Simulation summary

formula	symmetry	method	remark	result
PtCu<sub>2</sub>Au<sub>6</sub>	#12	DFT (r2SCAN)	-	average partial charge on platinum by Bader partitioning -0.13 e; average partial charge on copper by Bader partitioning 0.39 e; average partial charge on gold by Bader partitioning -0.11 e
RbTcI<sub>6</sub>	#12	r2SCAN+rVV10	-	Tc atomic magnetic moment μ(Tc) 2.21 μB
Sm<sub>4</sub>Ge<sub>3</sub>S<sub>12</sub>	#161	hybrid DFT (HSE06)	4f levels left out	calculated smallest valence-to-conduction band separation at the same k-point 3.00 eV
MnCdRb$_2$F$_6$	No. 225	r2SCAN+U shifted to the HSE06 gap	-	static index of refraction (electronic only) 1.51; optical permittivity ε<sub>opt</sub> 2.29; index of refraction at 589 nm 1.53; Abbe's number 60; direct absorption onset at α = 1 μm⁻¹ 4.78 eV; calculated optical absorption onset relative to E<sub>g</sub> 0.96 eV